{"compound": "aqueous [Ti(C2H8O7P2)(OH)2(H2O)2]²⁺", "system": "octahedral, singlet, ligand bound by 2 phosphoryl O, protonated at alcohol O and phosphoryl O ×4; ligand, in any protonation state: 1-hydroxyethane-1,1-diphosphonate", "method": "B3LYP-D4/C-PCM with no outer waters", "bond length from Ti to the ligand's phosphoryl O [Å]": 2.086, "bond length from Ti to hydroxide [Å]": 1.785, "bond length from Ti to water [Å]": 2.089}